Simulation summary

compound, space group, case, functional, result
Sc5InN4, P63/mmc, no spin, DFT (r2SCAN), D_calc 4.83 g/cm^3; cohesive energy (E_coh) 6.03 eV atom⁻¹; density of states at the Fermi energy 0.189 per eV per atom
monoclinic AgSbSe, No. 14, -, r²SCAN+rVV10, ΔHf -0.09 eV atom⁻¹
monoclinic rubidium ruthenate, No. 14, -, DFT (r2SCAN), cell volume per atom 19.9 Å³ per atom
triclinic VMoS4F, No. 1, -, r²SCAN+rVV10, D_calc 3.92 g/cm^3; signed distance to the hull of all other phases (positive above) 100 meV per atom; cohesive energy (E_coh) 4.71 eV atom⁻¹; density of states at the Fermi energy 0.14 per eV per atom